{"compound": "MnCaS2O8", "space_group": "C2/m, no. 12", "method": "PBEsol", "remark": "doubtful", "directionally averaged hole effective mass (harmonic mean) [m_e]": 3.603}
{"compound": "PtTiSi", "space_group": "P63mc, no. 186", "method": "PBEsol", "remark": "without LO-TO splitting", "highest-frequency Γ mode without LO–TO splitting [cm-1]": 344}
{"compound": "Mg2Cs2PAs", "space_group": "P4mm, no. 99", "method": "HSE06", "electron effective mass m* [m_e]": 0.40}
{"compound": "Cu4NiPd", "space_group": "P4/mmm, no. 123", "method": "PBEsol", "E_f [eV per atom]": -0.02}
{"compound": "In2Ga2AlSb5", "space_group": "Imm2", "method": "v2-sregTM", "calculated min. direct gap [eV]": 0.406}
{"compound": "AuAgCl6", "space_group": "P312", "method": "r2SCAN", "remark": "doubtful", "d_avg (Cl site to first-shell neighbours) [angstrom]": 2.379}
{"compound": "AlNiCoNb", "space_group": "F-43m, no. 216", "method": "optB86b-vdW", "volume [Å³ per atom]": 13.1}
{"compound": "SnBaSeO6", "space_group": "P312, no. 149", "method": "PBEsol", "remark": "doubtful", "directionally averaged hole effective mass (harmonic mean) [m_e]": 3.326}